Simulation summary

Within ωB97X-D3(BJ), gaseous SiHBrI (name: bromoiodosilyl radical) is found to have a Hirshfeld spin population on the Br atom of 0.12 and a Hirshfeld spin population on the I atom of 0.15. gaseous CClBrI2⁺ (doublet, rearranged, cation of: bromochlorodiiodomethane) was studied in ωB97X-D3(BJ), where its Hirshfeld spin population on the Br atom equals 0.00 and its Hirshfeld spin population on each I atom equals 0.49. Within ωB97X-D3(BJ), gaseous SiH2BrI⁻ (doublet, anion of: bromoiodosilane) is found to have a Hirshfeld spin population on the Br atom of 0.17 and a Hirshfeld spin population on the I atom of 0.22. Within ωB97X-D3(BJ), gaseous CClBrI (name: bromochloroiodomethyl radical) is found to have a Hirshfeld spin population on the Br atom of 0.13 and a Hirshfeld spin population on the I atom of 0.12.